First-principles data

We ran PET-OMat-S (machine-learned potential) on orthorhombic HfZrTi6N8 (hafnium zirconium titanium nitride) in Fmmm, orthorhombic and found that its shear modulus (Hill average) is 146.2 GPa, its Young's modulus (Hill average) is 367.9 GPa, its highest zone-centre vibration of the computed cell is 667.0 cm⁻¹, its energy of mixing from HfTi3N4 and ZrTi3N4 in the Pmmm structure is -0.123 meV/atom, its Poisson's ratio (Hill average) is 0.259 and its longitudinal speed of sound in a polycrystal is 8.152 km/s. When the (010) monoclinic Y-Au-Al compound YAu6Al surface in C2/m, monoclinic (slab thickness = 4.3 Å) is calculated with r²SCAN (remark: doubtful), the density of states within about 0.2 eV of the Fermi level is 0.278 states/eV per atom.